DFT results

crystal; space group; system; method; remark; result
PdPtSi2; Pmn2_1; -; GGA-PBE; doubtful: it includes the strain energy of another functional's geometry; energy of formation -0.58 eV/atom
CoCu3Sn4; P-3m1; -; GGA-PBE; -; calculated band gap 0.00 eV
Ga2InSe2S; Cm; -; PBE+D3(BJ); -; hole mass (harmonic mean over directions) 0.233 m_e
TaMoN2; P-6; -; revPBE; doubtful: it includes the strain energy of another functional's geometry; energy of formation -0.49 eV/atom
germanium carbide (GeC); P-6m2; -; rev-vdW-DF2; without LO-TO splitting; top optical phonon 842 cm-1
vanadium phosphide (VP); -; (10-10)-cut slab, about 8 Å thick; GGA-PBE; -; work function 4.64 eV
Mg3SeTe2; Immm; -; GGA-PBEsol; -; "lattice constant a 4.062 Å; lattice constant b 5.765 Å; lattice constant c 12.24 Å; density 4.715 g/cm³; mean distance to the nearest neighbour 2.817 Å; mean distance from Se to its 6 nearest neighbours 2.791 Å"
ZnCdTe2; P-4m2; neutral oxygen interstitial, 32-atom cell; GGA-PBE; -; "calculated widest gap near the Fermi level 0.820 eV; calculated gap between filled and empty levels 0.820 eV"